Task: estimate the DFT-LDA result for a beta-elemental tin(101) slab (22.7 Å film).
Answer: work function 4.37 eV
Experimentally, Sn (β, I41/amd) has a work function of 4.5 eV (outgassed surface, photoelectric threshold).

Q: What does r2SCAN meta-GGA give for a ZrVP(100) slab [Pnma] (13.1 Å film)?
A: The density of states within about 0.2 eV of the Fermi level is 0.576 states/eV per atom.

Task: estimate the PBE+D3(BJ) result for NbWS₂Se₂ [P3m1].
Answer: energy of formation -0.86 eV/atom

Q: What does DFT (PBEsol) give for the neutral H interstitial (Hᵢ) in alpha-titanium (36-atom cell)?
A: The density of states within about 0.4 eV of the Fermi level is 1.197 states/eV per atom.

Task: estimate the HSE06@PBE result for a MgZnSe₂(11-20) slab [P3m1] (8.3 Å film).
Answer: ionization energy 6.64 eV

Q: What does PBE+D3(BJ) give for a 2D sheet of CdCl₂ (cadmium dichloride) [R-3m] (2 layers)?
A: The cleavage energy is 0.20 J/m2.

Q: What does DFT (PBEsol) give for an Y₂GaSn₂As(010) slab [Amm2] (8.8 Å film) (remark: doubtful: it includes the strain energy of another functional's geometry)?
A: The surface energy is 0.82 J/m2.

Q: What does DFT (PBE) give for a 2D sheet of CrPt₃Se₈ (remark: not the ground state)?
A: The mean distance to the nearest neighbour is 2.522 Å, the height between the outermost atoms is 2.781 Å, the lattice constant a is 7.340 Å, the mean distance from Cr to its 6 nearest neighbours is 2.531 Å and the mean distance from Pt to its 6 nearest neighbours is 2.527 Å.

Task: estimate the DFT-LDA result for a sheet of TaZrS4 [P2/m] (1 layer).
Answer: density of states within about 0.2 eV of the Fermi level 0.377 states/eV per atom

Q: What does PET-OMat-S (machine-learned potential) give for HfNbCN [P4/mmm]?
A: The volume is 11.6 Å³/atom.

Task: estimate the PBE+D3 result for Be2Zn4TeS2Se3 [Cm] (remark: doubtful: it includes the strain energy of another functional's geometry).
Answer: energy of formation -0.69 eV/atom

Task: estimate the HSE06@PBE result for the (11-20) surface of Mg2AsI [P3m1] (8.2 Å film).
Answer: calculated band gap 1.97 eV

Task: estimate the PET-OMat-S (machine-learned potential) result for a neutral Zr monovacancy (V_Zr) in Ba₂ZrTiO₆ [Fm-3m] (40-atom cell, from the pure elements).
Answer: defect formation energy 14.64 eV

Q: What does PET-OMat-S+D3(BJ) (machine-learned potential) give for Al substituting for Mg (next to 1 Se and 3 Te) in Mg3SeTe2 [Imm2] (1 in 15)?
A: The substitution energy is 1.64 eV.

Q: What does LAK give for ZrTi₃Si₄ [Pm]?
A: The density of states within about 0.4 eV of the Fermi level is 0.323 states/eV per atom.

Q: What does revPBE give for B2 ruthenium monoaluminide [Pm-3m] (remark: doubtful: it includes the strain energy of another functional's geometry)?
A: The energy of formation is -0.61 eV/atom.
Experiment gives RuAl (Pm-3m) a formation enthalpy of -120 kJ/mol.

Q: What does HSE06 hybrid DFT give for a (100) slab of YTaO₄ (yttrium orthotantalate) [I-4m2] (8.0 Å film)?
A: The electron affinity is 2.61 eV.

Q: What does PET-MAD-S 1.6 (machine-learned potential) give for TiB (titanium monoboride) [Pnma]?
A: The energy of formation is -0.92 eV/atom.
When TiB (Pnma) is measured, the formation enthalpy is -160.25 kJ/mol (single crystal, 298.15 K, reduced from 2340 K using estimated entropy and heat capacity; uncertainty 38 kJ/mol, Knudsen effusion mass spectrometry).

Q: What does PET-OMat-S (machine-learned potential) give for a neutral Ti-on-Nb antisite (Ti_Nb) in TiNbO₄ [Pmma] (24-atom cell, from the pure elements)?
A: The defect formation energy is -2.28 eV.

Q: What does PET-OMat-S (machine-learned potential) give for MgCdZn₂S₄ [P3m1]?
A: The energy of formation is -0.91 eV/atom.

Q: What does revPBE give for Ga₄AsN₃ [P-43m] (remark: doubtful: it includes the strain energy of another functional's geometry)?
A: The energy of mixing from GaAs and GaN in the F-43m structure is 285.7 meV/atom.

Q: What does RPBE give for Br substituting for Se in a sheet of NbSSe (14.3% Br) (remark: doubtful)?
A: The density of states within about 0.4 eV of the Fermi level is 0.637 states/eV per atom.

Q: What does SevenNet-l3i5 (machine-learned potential) give for HfZrCo2Ni2Si4 [C2/m]?
A: The shear modulus (Hill average) is 58.39 GPa, the Young's modulus (Hill average) is 159.0 GPa, the highest zone-centre vibration of the computed cell is 481.1 cm⁻¹, the Poisson's ratio (Hill average) is 0.361, the longitudinal speed of sound in a polycrystal is 5.976 km/s and the transverse speed of sound in a polycrystal is 2.784 km/s.

Task: estimate the PET-OMat-S (machine-learned potential) result for TaWN₂ [Imm2].
Answer: energy of formation -0.73 eV/atom